Simulation summary

Formula, Symmetry, System, Theory, Remark, Result
w-AlN, -, "Re_Al, charge +2, spin 1, about C3v symmetry, nucleus: N with 3 Al at 1.96 Å and 1 Re at 1.97 Å, 1.97 Å from the atom with the most spin", r2SCAN on HSE06 geometries, -, quadrupolar coupling constant CQ for nitrogen-14 1.48 MHz; Voronoi spin population of the atom 0.126 electrons
h-BN, P63/mmc, "B on N's site next to Si on B's site, at the measured lattice, charge 0, spin 1/2, about Cs symmetry, nucleus: N with 3 B at 1.43 to 1.46 Å, 2.54 Å from the atom with the most spin, mean of 2 alike", DD-PBE0 on HSE06 geometries, "the sign means little, as η is near 1", quadrupolar coupling constant CQ for nitrogen-14 0.56 MHz